DFT results

According to transition-state theory on HSE06-D3(BJ)//r²SCAN+rVV10, the reaction O-H* + Hf(NO3)4 → O-Hf(NO3)3* + HNO3 at a full inhibitor layer of (dimethylamino)trimethylsilane (bound by SiMe3(NMe2) + H* → SiC3H9* + C2H7N; 2.5 per nm²) on amorphous HfO2 with 6.7×10¹⁴ OH/cm² (1.19 nm² cell, gas at 10 Pa) (remark: not checked against measurements; from a constrained structure, not a true saddle; one patch of a glass that a learned potential made; with estimated vibrations) has a Arrhenius activation energy of the reaction from the adsorbed state (250 °C) of 1.21 eV, a log10 of the rate constant of the reaction from the adsorbed state in s⁻¹ (250 °C) of -1.5 and a log10 of the reaction probability per collision (250 °C) of -13.7.